Simulation summary

formula & space group & functional & remark & formation energy referenced to the I4mm phases of BaPtSb3 and SrPtSb3 [meV per atom] \\
\hline
BaSrPt2Sb6 & Amm2 & DFT-PBEsol & doubtful: it includes the strain energy of another functional's geometry & 1.532 \\